Simulation summary

[r2SCAN] Ti2Ge3 (Pmmn), no spin: D_calc = 6.48 g/cm3, cohesive energy per atom = 4.69 eV atom⁻¹, N(E_F) = 0.422 per eV per atom
[HSE06] Sc4V2O9 (P-3c1, no. 165): elastic modulus E at the HSE06 level = 201 GPa, modulus of rigidity (G) = 75 GPa, bulk modulus B = 201 GPa, minimum single-crystal shear modulus G_min = 57.3 GPa